{"formula": "Sc4CuAg3O8", "sg": "R-3m", "xc": "PBEsol", "energy of formation [eV/atom]": -2.3}
{"formula": "YSc4N5", "sg": "C2/m, No. 12", "xc": "PBEsol", "calculated gap between filled and empty levels [eV]": 0.000}
{"formula": "Cu2MoCl6", "sg": "R3, No. 146", "case": "2D sheet, 1-layer", "xc": "PBEsol+DMFT", "largest lasting moment of a d shell in the paramagnet [μB]": 2.051, "largest instantaneous moment of a d shell [μB]": 2.517}
{"formula": "BaAgBiSe3", "sg": "P21/m", "case": "(010) surface, 6.4 Å film", "xc": "SCAN+rVV10", "ionization energy [eV]": 4.8}